formula, space group, method, result
Ba2B2O5 (barium pyroborate), Immm, r2SCAN, "electrons per atom (filled shells, Ba 5p) 5.9; band centre from the valence band top (filled shells, Ba 5p) -11.02 eV; electrons per atom (filled shells, B 2p) 1.1; band centre from the valence band top (filled shells, B 2p) -4.58 eV; electrons per atom (filled shells, O 2p) 5.1; band centre from the valence band top (filled shells, O 2p) -2.67 eV"
Ni6MnMo, P4/mmm, r2SCAN, "electrons per atom (filled shells, Mo 4d) 5.4; band centre from the Fermi level (filled shells, Mo 4d) -3.85 eV; electrons per atom (filled shells, Mn 3d) 5.6; band centre from the Fermi level (filled shells, Mn 3d) -2.98 eV; electrons per atom (filled shells, Ni 3d) 8.8; band centre from the Fermi level (filled shells, Ni 3d) -2.36 eV"
YCe3Tl4S8, R-3m, r2SCAN+rVV10, "electrons per atom (filled shells, Tl 6s) 1.9; band centre from the valence band top (filled shells, Tl 6s) -5.35 eV; electrons per atom (filled shells, Tl 6p) 0.9; electrons per atom (filled shells, Ce 5d) 1.7; electrons per atom (filled shells, Ce 4f) 1.2; band centre from the valence band top (filled shells, Ce 4f) -0.32 eV"
Y3ZnTe, C2/m, r2SCAN+rVV10, "electrons per atom (filled shells, Te 5p) 4.5; band centre from the Fermi level (filled shells, Te 5p) -4.31 eV"
NpScKCl6, C2/c, r2SCAN+U, "electrons per atom (filled shells, K 3p) 5.9; band centre from the valence band top (filled shells, K 3p) -15.36 eV; electrons per atom (filled shells, Sc 3d) 1.5; band centre from the valence band top (filled shells, Sc 3d) -3.43 eV; electrons per atom (filled shells, Np 6d) 1.3; band centre from the valence band top (filled shells, Np 6d) -5.69 eV"
Ni3Ca2B6, Cmmm, r2SCAN, "electrons per atom (filled shells, Ni 3d) 8.7; band centre from the Fermi level (filled shells, Ni 3d) -2.30 eV; electrons per atom (filled shells, B 2p) 2.7; band centre from the Fermi level (filled shells, B 2p) -3.73 eV"
Mo4W5, C2/m, r2SCAN, "electrons per atom (filled shells, W 5d) 4.9; band centre from the Fermi level (filled shells, W 5d) -3.17 eV; electrons per atom (filled shells, Mo 4d) 5.2; band centre from the Fermi level (filled shells, Mo 4d) -3.10 eV"
C14H10N2O4W, C2/c, r2SCAN+rVV10, "electrons per atom (filled shells, C 2p) 2.5; band centre from the valence band top (filled shells, C 2p) -5.72 eV; electrons per atom (filled shells, O 2p) 4.5; band centre from the valence band top (filled shells, O 2p) -6.47 eV"
Ba2In7Ga, P-4m2, r2SCAN, "electrons per atom (filled shells, Ba 5p) 6.0; band centre from the Fermi level (filled shells, Ba 5p) -14.31 eV; electrons per atom (filled shells, In 5s) 1.1; band centre from the Fermi level (filled shells, In 5s) -5.80 eV; electrons per atom (filled shells, In 5p) 2.3; band centre from the Fermi level (filled shells, In 5p) -2.92 eV"
InTi3, Pm-3m, r2SCAN, "electrons per atom (filled shells, Ti 3d) 2.9; band centre from the Fermi level (filled shells, Ti 3d) -1.48 eV; electrons per atom (filled shells, In 5s) 1.2; band centre from the Fermi level (filled shells, In 5s) -6.39 eV; electrons per atom (filled shells, In 5p) 2.9; band centre from the Fermi level (filled shells, In 5p) -2.43 eV"
SeF, P1, r2SCAN+rVV10, "electrons per atom (filled shells, Se 4p) 3.3; band centre from the valence band top (filled shells, Se 4p) -3.13 eV; electrons per atom (filled shells, F 2p) 5.3; band centre from the valence band top (filled shells, F 2p) -5.16 eV"
AgScLa2, Imm2, r2SCAN, "electrons per atom (filled shells, La 5d) 2.5; band centre from the Fermi level (filled shells, La 5d) -1.05 eV; electrons per atom (filled shells, La 4f) 0.1; band centre from the Fermi level (filled shells, La 4f) -0.69 eV; electrons per atom (filled shells, Sc 3d) 1.6; band centre from the Fermi level (filled shells, Sc 3d) -0.81 eV"